DFT results

We ran DFT-r2SCAN on Ni6GeAs (space group P4/mmm) and found that its resistivity ρ at 300 K is 32 micro-ohm cm.
When the niobium boride Nb3B4 (space group Immm) is calculated with DFT-r2SCAN, the D(E) averaged from about 0.2 eV below to about 0.2 eV above E_F is 0.279 states/eV per atom.
We ran PET-MAD-S 1.6 (machine-learned potential) on GaB4As5 (space group Cm) and found that its formation energy per atom is -0.1 eV per atom.
We ran PET-MAD-S 1.6 (machine-learned potential) on Hg2MgSSe2 (space group P3m1) and found that its lowest optical phonon frequency at Γ (imaginary shown as negative) is 18.55 cm⁻¹.
We ran DFT-PBEsol on PdAuIn2 (space group Fm-3m) (remark: without LO-TO splitting) and found that its top zone-centre optical mode is 129 cm⁻¹.
When VCl2 (space group C2/m) (+3% shear strain between [010] and [001]) is calculated with HISS, the computed electronic band gap is 5.4 eV.
We ran DFT-PBEsol on ZrAl intermetallic (space group Cmcm) (on the lattice of ZrSi) (remark: doubtful) and found that its avg. Fermi velocity v_F is 3.706 10⁵ m/s.
When InGa2BAs4 (space group R3m) is calculated with DFT-PBEsol, the D(E) averaged from about 0.2 eV below to about 0.2 eV above E_F is 0.038 states/eV per atom.
We ran optB88-vdW on awaruite (Ni3Fe) (+2.4% biaxial strain in the (001) plane) and found that its net magnetic moment μ is 1.2 μB/atom. Measurements on unstrained Fe0.25Ni0.75 (Pm-3m) find a saturation moment per atom of 1.22 μB (single crystal, 300 K, atomically ordered, volume magnetization).
When the titanium carbide Ti2C (space group Pbcn) is calculated with rMS-RPBEl, the D(E) averaged from about 0.4 eV below to about 0.4 eV above E_F is 0.742 states/eV per atom.
We ran PBEsol+DMFT on VCo3Al2 intermetallic (space group P4/mmm) and found that its maximum dynamically screened moment of a d shell in the paramagnetic state is 0.445 μ_B, its largest instantaneous d-shell moment m_inst is 1.891 μ_B and its quasiparticle mass renormalisation is 1.668.
We ran DFT-HSE06 on ordered CaAs0.25P2.75 (space group P1) and found that its computed smallest direct gap is 1.965 eV.